Computed values

SiMe2(NMe2)2 adsorbed on hydroxylated hexagonal La2O3(0001), with 10.0 OH per nm², coverage 0.83 per nm², intact / r2SCAN+rVV10 (remark: one of several forms of this termination; the surface is metastable, as it has a lower form) / net atoms-in-molecules (Bader) charge on the adsorbate: 0.01 e / adsorption-induced change in vacuum level, ΔE_vac: -0.26 eV
atomic H adsorbed on amorphous Al2O3 with 7.2 F per nm², coverage 0.90 per nm² / r2SCAN+rVV10 (remark: one small patch, and a learned potential made the glass; the surface is metastable, as it has a lower form) / net atoms-in-molecules (Bader) charge on the adsorbate: 0.66 e / adsorption-induced change in vacuum level, ΔE_vac: -0.34 eV / modulus of the adsorbate's Hirshfeld-projected spin magnetic moment: 0.01 μ_B